| Formula | System | Functional | Remark | E − E_Pca2_1 [meV per formula unit] |
|---|---|---|---|---|
| non-polar orthorhombic (Pbcn) HfO2 with Ce on 3.12% of the cation sites | stress-free, one quasi-random Hf31CeO64 cell | GGA-PBEsol | not checked against measurements | 63.1 |
| antipolar orthorhombic Pbca ZrO2 with a chromium cation fraction of 12.5% and a compensating oxygen-vacancy concentration of 3.12% of O sites | stress-free, one quasi-random Zr28Cr4O62 cell | r2SCAN+rVV10 | not checked against measurements | -5.3 |
| antipolar orthorhombic (Pbca) HfO2 with Sc on 12.5% of the cation sites and Ta on 12.5% of the cation sites | stress-free, one quasi-random Hf24Sc4Ta4O64 cell | r2SCAN+rVV10 | not checked against measurements | -18.9 |
| antipolar orthorhombic Pbca HfO2 with a beryllium cation fraction of 6.25% and a compensating oxygen-vacancy concentration of 3.12% of O sites | stress-free, one quasi-random Hf30Be2O62 cell | HSE06 on r2SCAN+rVV10 geometries | not checked against measurements | 0.6 |
| P42/nmc-phase HfO2 whose cation sites are 3.12% Be and whose O sites are 1.56% vacant, the vacancies compensating the dopant | stress-free, one quasi-random Hf31BeO63 cell | HSE06 on r2SCAN+rVV10 geometries | the same calculation in r2SCAN+rVV10 missed its lab check; the tetragonal cell is distorted, and is tetragonal only on average | 31.4 |
| O-deficient t-HfO2 (P42/nmc) with 3.12% of O sites vacant and uncompensated | stress-free, Hf32O62 cell | r²SCAN | the same calculation in r2SCAN+rVV10 missed its lab check | 75.1 |
| non-polar orthorhombic Hf0.5Zr0.5O2 (space group Pbcn) doped with 3.12 cat.% Cd and charge-balanced by oxygen vacancies on 1.56% of oxygen sites | stress-free, one quasi-random Zr16Hf15CdO63 cell | GGA-PBEsol | not checked against measurements | 102.1 |
| centrosymmetric orthorhombic (Pbcn) HfO2 with Sc dopants on 12.5% and Nb dopants on 12.5% of the metal sites | stress-free, one quasi-random Hf24Sc4Nb4O64 cell | r2SCAN+rVV10 | not checked against measurements | 42.0 |